{"compound": "TlSb(SO4)2", "space_group": "P-3", "method": "r2SCAN shifted to the HSE06 gap", "onset of direct absorption at 1 per μm [eV]": 5.30, "theoretical onset above band gap [eV]": 0.03, "onset of direct absorption at 10 per μm [eV]": 5.35, "direct absorption at 589 nm [per μm]": 0.00, "efficiency of an ideal solar cell 0.5 μm thick by direct absorption [%]": 0.0}
{"compound": "Zr3O3N2", "space_group": "Cm", "method": "r2SCAN shifted to the HSE06 gap", "onset of direct absorption at 1 per μm [eV]": 4.12, "theoretical onset above band gap [eV]": 0.24, "onset of direct absorption at 10 per μm [eV]": 4.16, "direct absorption at 589 nm [per μm]": 0.00, "efficiency of an ideal solar cell 0.5 μm thick by direct absorption [%]": 0.0}
{"compound": "KSO2Cl", "space_group": "P21", "method": "r2SCAN shifted to the HSE06 gap", "onset of direct absorption at 1 per μm [eV]": 4.51, "theoretical onset above band gap [eV]": 0.09, "onset of direct absorption at 10 per μm [eV]": 4.51, "direct absorption at 589 nm [per μm]": 0.00, "efficiency of an ideal solar cell 0.5 μm thick by direct absorption [%]": 0.0}
{"compound": "FrBi4F13", "space_group": "I-4", "method": "r2SCAN shifted to the HSE06 gap", "onset of direct absorption at 1 per μm [eV]": 6.69, "theoretical onset above band gap [eV]": 0.28, "onset of direct absorption at 10 per μm [eV]": 6.94, "direct absorption at 589 nm [per μm]": 0.00, "efficiency of an ideal solar cell 0.5 μm thick by direct absorption [%]": 0.0}
{"compound": "Tl2U3O8(IO3)4", "space_group": "P-1", "method": "r2SCAN shifted to the HSE06 gap", "onset of direct absorption at 1 per μm [eV]": 3.72, "theoretical onset above band gap [eV]": 0.04, "onset of direct absorption at 10 per μm [eV]": 4.47, "direct absorption at 589 nm [per μm]": 0.00, "efficiency of an ideal solar cell 0.5 μm thick by direct absorption [%]": 0.5}
{"compound": "BiMoO4F", "space_group": "P21/c", "method": "r2SCAN shifted to the HSE06 gap", "onset of direct absorption at 1 per μm [eV]": 4.30, "theoretical onset above band gap [eV]": 0.17, "onset of direct absorption at 10 per μm [eV]": 4.36, "direct absorption at 589 nm [per μm]": 0.00, "efficiency of an ideal solar cell 0.5 μm thick by direct absorption [%]": 0.0}
{"compound": "AlCrF5", "space_group": "Immm", "method": "r2SCAN+U shifted to the HSE06 gap", "onset of direct absorption at 1 per μm [eV]": 4.92, "theoretical onset above band gap [eV]": 1.48, "onset of direct absorption at 10 per μm [eV]": 9.14, "direct absorption at 589 nm [per μm]": 0.00, "efficiency of an ideal solar cell 0.5 μm thick by direct absorption [%]": 0.3}
{"compound": "Rb2NaAl6F21", "space_group": "C2", "method": "r2SCAN shifted to the HSE06 gap", "onset of direct absorption at 1 per μm [eV]": 9.81, "theoretical onset above band gap [eV]": 0.24, "onset of direct absorption at 10 per μm [eV]": 10.90, "direct absorption at 589 nm [per μm]": 0.00, "efficiency of an ideal solar cell 0.5 μm thick by direct absorption [%]": 0.0}
{"compound": "Na2Pd(NO2)4", "space_group": "Pna2_1", "method": "r2SCAN shifted to the HSE06 gap", "onset of direct absorption at 1 per μm [eV]": 3.76, "theoretical onset above band gap [eV]": 0.07, "onset of direct absorption at 10 per μm [eV]": 3.83, "direct absorption at 589 nm [per μm]": 0.00, "efficiency of an ideal solar cell 0.5 μm thick by direct absorption [%]": 0.4}
{"compound": "RbSi3BO8", "space_group": "C2", "method": "r2SCAN shifted to the HSE06 gap", "onset of direct absorption at 1 per μm [eV]": 8.31, "theoretical onset above band gap [eV]": 1.27, "onset of direct absorption at 10 per μm [eV]": 9.23, "direct absorption at 589 nm [per μm]": 0.00, "efficiency of an ideal solar cell 0.5 μm thick by direct absorption [%]": 0.0}
{"compound": "burpalite (Na2CaZrSi2O7F2)", "method": "r2SCAN shifted to the HSE06 gap", "onset of direct absorption at 1 per μm [eV]": 6.84, "theoretical onset above band gap [eV]": 0.11, "onset of direct absorption at 10 per μm [eV]": 7.01, "direct absorption at 589 nm [per μm]": 0.00, "efficiency of an ideal solar cell 0.5 μm thick by direct absorption [%]": 0.0}
{"compound": "RbVBr3", "space_group": "P-3c1", "method": "r2SCAN+U+rVV10 shifted to the HSE06 gap", "onset of direct absorption at 1 per μm [eV]": 4.23, "theoretical onset above band gap [eV]": 0.13, "onset of direct absorption at 10 per μm [eV]": 5.16, "direct absorption at 589 nm [per μm]": 0.00, "efficiency of an ideal solar cell 0.5 μm thick by direct absorption [%]": 0.0}
{"compound": "SrHfSi2O7", "space_group": "P2_1/c", "method": "r2SCAN shifted to the HSE06 gap", "onset of direct absorption at 1 per μm [eV]": 7.29, "theoretical onset above band gap [eV]": 0.44, "onset of direct absorption at 10 per μm [eV]": 7.61, "direct absorption at 589 nm [per μm]": 0.00, "efficiency of an ideal solar cell 0.5 μm thick by direct absorption [%]": 0.0}
{"compound": "BaAgBr3", "space_group": "C2/m", "method": "r2SCAN+rVV10 shifted to the HSE06 gap", "onset of direct absorption at 1 per μm [eV]": 4.31, "theoretical onset above band gap [eV]": 0.24, "onset of direct absorption at 10 per μm [eV]": 5.25, "direct absorption at 589 nm [per μm]": 0.00, "efficiency of an ideal solar cell 0.5 μm thick by direct absorption [%]": 0.0}
{"compound": "BaSi6ON8", "space_group": "Imm2", "method": "r2SCAN shifted to the HSE06 gap", "onset of direct absorption at 1 per μm [eV]": 5.91, "theoretical onset above band gap [eV]": 0.29, "onset of direct absorption at 10 per μm [eV]": 6.12, "direct absorption at 589 nm [per μm]": 0.00, "efficiency of an ideal solar cell 0.5 μm thick by direct absorption [%]": 0.0}
{"compound": "KMnPO3F3", "space_group": "P2_1/c", "method": "r2SCAN+U shifted to the HSE06 gap", "onset of direct absorption at 1 per μm [eV]": 3.40, "theoretical onset above band gap [eV]": 0.07, "onset of direct absorption at 10 per μm [eV]": 3.90, "direct absorption at 589 nm [per μm]": 0.00, "efficiency of an ideal solar cell 0.5 μm thick by direct absorption [%]": 1.6}
{"compound": "Sr2PbF6", "space_group": "Immm", "method": "r2SCAN shifted to the HSE06 gap+SOC", "onset of direct absorption at 1 per μm [eV]": 6.27, "theoretical onset above band gap [eV]": 0.41, "onset of direct absorption at 10 per μm [eV]": 6.27, "direct absorption at 589 nm [per μm]": 0.00, "efficiency of an ideal solar cell 0.5 μm thick by direct absorption [%]": 0.0}
{"compound": "barium zinc fluoride", "space_group": "I4_1/a", "method": "r2SCAN shifted to the HSE06 gap", "onset of direct absorption at 1 per μm [eV]": 7.63, "theoretical onset above band gap [eV]": 0.09, "onset of direct absorption at 10 per μm [eV]": 8.59, "direct absorption at 589 nm [per μm]": 0.00, "efficiency of an ideal solar cell 0.5 μm thick by direct absorption [%]": 0.0}
{"compound": "TlNbOCl4", "space_group": "Pbca", "method": "r2SCAN+rVV10 shifted to the HSE06 gap", "onset of direct absorption at 1 per μm [eV]": 2.96, "theoretical onset above band gap [eV]": 0.01, "onset of direct absorption at 10 per μm [eV]": 3.14, "direct absorption at 589 nm [per μm]": 0.00, "efficiency of an ideal solar cell 0.5 μm thick by direct absorption [%]": 5.1}
{"compound": "Mg3FeO4", "space_group": "Fmmm", "method": "r2SCAN+U shifted to the HSE06 gap", "onset of direct absorption at 1 per μm [eV]": 4.65, "theoretical onset above band gap [eV]": 1.32, "onset of direct absorption at 10 per μm [eV]": 5.66, "direct absorption at 589 nm [per μm]": 0.00, "efficiency of an ideal solar cell 0.5 μm thick by direct absorption [%]": 0.1}
{"compound": "Np(SO4)2", "space_group": "C2/m", "method": "r2SCAN shifted to the HSE06 gap", "onset of direct absorption at 1 per μm [eV]": 3.75, "theoretical onset above band gap [eV]": 0.40, "onset of direct absorption at 10 per μm [eV]": 4.38, "direct absorption at 589 nm [per μm]": 0.00, "efficiency of an ideal solar cell 0.5 μm thick by direct absorption [%]": 0.7}
{"compound": "K2Cu3PdF12", "space_group": "C2", "method": "r2SCAN shifted to the HSE06 gap", "onset of direct absorption at 1 per μm [eV]": 3.17, "theoretical onset above band gap [eV]": 0.00, "onset of direct absorption at 10 per μm [eV]": 3.18, "direct absorption at 589 nm [per μm]": 0.00, "efficiency of an ideal solar cell 0.5 μm thick by direct absorption [%]": 2.9}
{"compound": "RbK2AgBr4", "space_group": "Cmcm", "method": "r2SCAN+rVV10 shifted to the HSE06 gap", "onset of direct absorption at 1 per μm [eV]": 4.29, "theoretical onset above band gap [eV]": 0.07, "onset of direct absorption at 10 per μm [eV]": 4.88, "direct absorption at 589 nm [per μm]": 0.00, "efficiency of an ideal solar cell 0.5 μm thick by direct absorption [%]": 0.0}
{"compound": "ThHTeBr", "space_group": "R3m", "method": "r2SCAN+rVV10 shifted to the HSE06 gap", "onset of direct absorption at 1 per μm [eV]": 2.80, "theoretical onset above band gap [eV]": 0.22, "onset of direct absorption at 10 per μm [eV]": 2.82, "direct absorption at 589 nm [per μm]": 0.00, "efficiency of an ideal solar cell 0.5 μm thick by direct absorption [%]": 6.5}
{"compound": "Cs4NpCl7", "space_group": "C2/m", "method": "r2SCAN+rVV10 shifted to the HSE06 gap", "onset of direct absorption at 1 per μm [eV]": 4.64, "theoretical onset above band gap [eV]": 0.87, "onset of direct absorption at 10 per μm [eV]": 4.85, "direct absorption at 589 nm [per μm]": 0.00, "efficiency of an ideal solar cell 0.5 μm thick by direct absorption [%]": 0.0}
{"compound": "lead hydroxide iodide", "space_group": "Pnma", "method": "r2SCAN shifted to the HSE06 gap", "onset of direct absorption at 1 per μm [eV]": 3.85, "theoretical onset above band gap [eV]": 0.16, "onset of direct absorption at 10 per μm [eV]": 4.01, "direct absorption at 589 nm [per μm]": 0.00, "efficiency of an ideal solar cell 0.5 μm thick by direct absorption [%]": 0.2}
{"compound": "monoclinic ferric niobate", "space_group": "P2/c", "method": "r2SCAN+U shifted to the HSE06 gap", "onset of direct absorption at 1 per μm [eV]": 3.67, "theoretical onset above band gap [eV]": 0.11, "onset of direct absorption at 10 per μm [eV]": 3.90, "direct absorption at 589 nm [per μm]": 0.00, "efficiency of an ideal solar cell 0.5 μm thick by direct absorption [%]": 0.6}
{"compound": "C15H22AlNO", "space_group": "P-1", "method": "r2SCAN+rVV10 shifted to the HSE06 gap", "onset of direct absorption at 1 per μm [eV]": 4.11, "theoretical onset above band gap [eV]": 0.03, "onset of direct absorption at 10 per μm [eV]": 4.17, "direct absorption at 589 nm [per μm]": 0.00, "efficiency of an ideal solar cell 0.5 μm thick by direct absorption [%]": 0.0}
{"compound": "RaH2SiP4O14", "space_group": "P-1", "method": "r2SCAN shifted to the HSE06 gap", "onset of direct absorption at 1 per μm [eV]": 8.46, "theoretical onset above band gap [eV]": 0.78, "onset of direct absorption at 10 per μm [eV]": 9.23, "direct absorption at 589 nm [per μm]": 0.00, "efficiency of an ideal solar cell 0.5 μm thick by direct absorption [%]": 0.0}
{"compound": "Ni4O(PO4)2", "space_group": "P2_1/c", "method": "r2SCAN+U shifted to the HSE06 gap", "onset of direct absorption at 1 per μm [eV]": 4.40, "theoretical onset above band gap [eV]": 0.04, "onset of direct absorption at 10 per μm [eV]": 5.44, "direct absorption at 589 nm [per μm]": 0.00, "efficiency of an ideal solar cell 0.5 μm thick by direct absorption [%]": 0.0}
{"compound": "BiTeO4F", "space_group": "C2/m", "method": "r2SCAN shifted to the HSE06 gap", "onset of direct absorption at 1 per μm [eV]": 3.64, "theoretical onset above band gap [eV]": 0.02, "onset of direct absorption at 10 per μm [eV]": 3.96, "direct absorption at 589 nm [per μm]": 0.00, "efficiency of an ideal solar cell 0.5 μm thick by direct absorption [%]": 0.7}
{"compound": "sarcopside-type cobaltous phosphate", "method": "r2SCAN+U shifted to the HSE06 gap", "onset of direct absorption at 1 per μm [eV]": 4.74, "theoretical onset above band gap [eV]": 0.25, "onset of direct absorption at 10 per μm [eV]": 5.85, "direct absorption at 589 nm [per μm]": 0.00, "efficiency of an ideal solar cell 0.5 μm thick by direct absorption [%]": 0.0}